{"compound": "double perovskite Sr2ScSbO6", "space_group": "P21/c, monoclinic", "system": "(010) facet, 11.4 Å thin film", "method": "HSE06", "mean distance to the nearest neighbour [Å]": 2.053, "distance between the film's outermost nuclei [Å]": 10.53, "shortest distance between two atoms [Å]": 1.870}